trigonal LaMgIO₆ (P3̄1c, no. 163) | HSE06 | calculated smallest direct gap: 5.30 eV | calculated Eg (with SOC): 5.25 eV | density: 5.29 g/cm3 | E_hull (compound itself excluded from the hull): -87 meV atom⁻¹
cubic Th₃As₄ (I4̄3d, no. 220) | r²SCAN | net magnetic moment μ: 0.0 Bohr magnetons per atom
Zr4O5N2 (Fmm2), (100) surface | r²SCAN | specific surface energy: 1.5 J/m2
orthorhombic HgZn₂SbI₃ (Pmm2, no. 25) | r²SCAN+rVV10 | minimum directional electron effective mass: 0.14 m₀ | electron effective mass in the heaviest direction: 0.31 m₀ | electron effective mass for density of states calculations: 0.21 m₀ | splitting between the lowest and next conduction bands at the conduction band minimum: 1.22 eV | smallest splitting between the lowest and next conduction bands near the conduction band minimum: 1.04 eV | energy separation between the CBM and the opposite-spin conduction band edge: 0.00 eV
ullmannite-type IrSbS | DD-r²SCANH with spin-orbit coupling | smallest vertical gap relative to the band gap Eg, both from DD-r2SCANH: 0.14 eV
LiCa5BiS2F10 (I4mm) | HSE06 | calculated smallest direct gap: 1.18 eV
cubic ZnPd₃Se₄ (P4̄3n, no. 218) | r²SCAN | density: 7.29 g/cm3 | E_hull (compound itself excluded from the hull): 20 meV atom⁻¹ | cohesive energy per atom: 3.47 eV per atom
rhombohedral Au₇InGa₆O₁₄ (R3̄, no. 148), temperature: 300, grain: 50 | Boltzmann equation in PET-MAD, on a structure that the potential relaxed and DFT didn't | 4ph share of the total scattering rate of heat-carrying phonons at 300 K (phonon BTE with an ML potential): 10.2 % | phonon mean free path at 50% cumulative lattice thermal conductivity at 300 K (BTE, machine-learning potential): 65.5 nm | κ_lat (a axis, 300 K, MLIP-BTE): 8.98 W/m·K | MLIP-BTE κl ∥ b at 300 K: 8.98 W/m·K | c-axis κ_lat at 300 K from Boltzmann transport with a machine-learned force field: 15.50 W/m·K | mean LTC in 50 nm grains at 300 K from Boltzmann transport calculations using a machine-learned force field: 5.51 W/m·K